Crystal; Symmetry; Method; Remark; Formation energy [eV/atom]; measured
Zn3PbTe4; Pm-3m; DFT-PBEsol; -; -0.12; -
Mg2Ge2Sb3P; C2; MACE-MPA-0 (machine-learned potential); -; -0.11; -
ZrWN2; P-6; rev-vdW-DF2; -; -1.17; -
Ba3ScCo2O9; P-3m1; BEEF-vdW; doubtful: it includes the strain energy of another functional's geometry; -2.13; -
MgTaPtAu; P4mm; r2SCAN+rVV10; doubtful: it includes the strain energy of another functional's geometry; -0.52; -
BiTaSe4; Pnna; DFT (LDA); doubtful: it includes the strain energy of another functional's geometry; -0.38; -
Ca4Ir2RhPtN4; Fmmm; PET-OMat-S (machine-learned potential); -; -0.70; -
BaCuBi; P6_3/mmc; DFT-PBEsol; -; -0.56; -
LaCu5; F-43m; PET-MAD-S 1.6 (machine-learned potential); -; -0.10; LaCu5 (P6/mmm): formation enthalpy = -75.7 kJ/mol (298 K)
TaW2Ti4Mo2; C2/m; DFT (r2SCAN); -; -0.05; -
LuSb2O4Cl; P4/mmm; MACE-MPA-0 (machine-learned potential); -; -2.22; -
Mo2WNi3AlGe2; Pm; SevenNet-0 (machine-learned potential); doubtful: it relaxed to a cell whose proportions differ from the given one's by over 8%; -0.19; -
MgTi4N5; Immm; DFT (r2SCAN); -; -1.81; -
KNaNb2O6; Amm2; rSCAN; doubtful: it includes the strain energy of another functional's geometry; -2.78; -
Ta4C3P; R-3m; DFT (r2SCAN); -; -0.69; -
Pb5Ge4Sn; Imm2; SCAN+rVV10; doubtful: it includes the strain energy of another functional's geometry; 0.17; -